OCH3-terminated α-cristobalite SiO2(101) (4.9 OCH3/nm²), reaction OMe* + SiMe3(NMe2) → NMe2* + SiMe3(OMe) (SiMe3(NMe2) = (dimethylamino)trimethylsilane), 1.63 nm² supercell by ωB97M-V//r2SCAN+rVV10 (remark: r2SCAN+rVV10 missed its lab check on barriers; a lower, reacted state exists) => activation energy from the adsorbed state 1.64 eV
Si(110), with one H on each top Si atom, etch step (*Si)(*SiH)2SiH + HF(g) + H2O(g) → (*Si)(*SiH)SiHF + *SiH2 + H2O(g) (HF breaking the Si-Si chain bond, with H2O as the proton's relay), 1.25 nm² cell by HSE06-D3(BJ)//r2SCAN+rVV10 with a CCSD(T) cluster correction (remark: r2SCAN+rVV10 missed its lab check on barriers; a lower path may exist) => activation barrier relative to the adsorbed reactants 2.45 eV, ETS (relative to separated reactants) 1.88 eV, reverse activation energy relative to the adsorbed products 2.24 eV